With hybrid DFT (HSE06), we obtain for KMoAsS [R3m, no. 160] a computed band gap of 1.27 eV.

Calculations on Sr₄O₃ [P3̄m1, no. 164] with DFT (r2SCAN) yield a formation energy of -2.50 eV per atom.

With DFT (r2SCAN), we obtain for CaF2 [Fm-3m] a density of 3.22 g/cm³, an energy above competing phases of -1359 meV/atom and a cohesive energy of 5.53 eV/atom. Experimentally, it has a density of 3.2 g/cm³ (fluorite, specific gravity) and a cohesive energy of 5.36 eV per atom (heats of formation).

With r2SCAN+U, we obtain for NiVCl₆ [R3, no. 146] (remark: the magnetic order is undecided) a magnetic moment of 0.12 μB per atom.

With DFT (r2SCAN), we obtain for the (110) surface of MnAl3N4 [Pm] a surface energy of 2.08 J/m².

With r2SCAN+U, we obtain for Cu₃MnInSnO₆ [C2, no. 5] a formation energy of -1.44 eV per atom.

Calculations on TbZrVO₆ [C2, no. 5] with DFT (r2SCAN) yield a volume of 11.8 Å³ per atom.

Calculations on Mg₃O₂(TeO₃) [Cmc2₁, no. 36] with r2SCAN+rVV10 yield a computed least direct gap of 2.77 eV.

Calculations on a (011̄1)-oriented surface of Ni₂Cu₃ [P3̄m1, no. 164] with DFT (r2SCAN) yield a work function of 4.81 eV.

With DFT (r2SCAN), we obtain for Li₄Rh₂B [I4/mmm, no. 139] a density of 3.55 g/cm³, an energy above competing phases of 82 meV/atom, a cohesive energy of 3.56 eV/atom and a states at Fermi level of 0.37 per eV per atom.

Calculations on CoRh3O6 [Pnma] with r2SCAN+U yield a formation energy of -1.00 eV per atom.

With r2SCAN+rVV10, we obtain for BiIn3Te6 [P21/c] a density of 6.01 g/cm³, an energy above competing phases of 25 meV/atom and a cohesive energy of 2.91 eV/atom.

Calculations on CdTiN₂ [I4₁/amd, no. 141] with DFT (r2SCAN) yield a density of 6.82 g/cm³, an energy above competing phases of 396 meV/atom and a cohesive energy of 4.43 eV/atom.

With r2SCAN+U, we obtain for NiSc₂O₅ [C2/m, no. 12] a density of 4.42 g/cm³ and an energy above competing phases of 61 meV/atom.

With r2SCAN+DMFT at 600 K with a fixed double counting, paramagnetic, we obtain for ZrNbMoMn3 [P63mc] (double counting: fixed, bands: r2scan, kelvin: 600) a paramagnet's gap by DMFT of 0.0 eV, a paramagnet's largest lasting local moment along one axis by DMFT of 0.97 μB and a largest instantaneous local moment along one axis by DMFT of 2.28 μB.

Calculations on InGe₃N₃ [C2/m, no. 12] with DFT (r2SCAN) yield a computed least direct gap of 0.98 eV.

Calculations on LiTa6O6 [P4/mmm] with DFT (r2SCAN) yield a magnetic moment of 0.00 μB per atom.

With DFT (r2SCAN), we obtain for InZr₂SiN₅ [Pnma, no. 62] a computed band gap of 1.74 eV.

Calculations on Cs₃HSe₂O₈ phase III with AFQMC on cohesion (against r2SCAN) yield a correction by AFQMC to the cohesive energy of 0.02 eV per atom.

With DFT (r2SCAN), we obtain for Ta₃Ni₂Ga [C2/m, no. 12] a formation energy of -0.32 eV per atom.

With r2SCAN+rVV10, we obtain for a (0001)-oriented surface of Ca₂RuO₃(OH)₃ [R3, no. 146] a surface energy of 0.70 J/m².

With DFT (r2SCAN), we obtain for a (213̄1)-oriented surface of Zr₃Ta₃Si₂B [P6̄2m, no. 189] a surface energy of 2.52 J/m².

With DFT (r2SCAN), we obtain for SrYPd₂Bi₃ [P2₁/m, no. 11] a density of 8.79 g/cm³, an energy above competing phases of 34 meV/atom, a cohesive energy of 3.79 eV/atom and a states at Fermi level of 0.29 per eV per atom.

Calculations on Re₄OsC [Pmm2, no. 25] with r2SCAN, Reuss's bound at 300 K yield a Reuss bulk modulus at 300 K by r2SCAN of 399.3 GPa.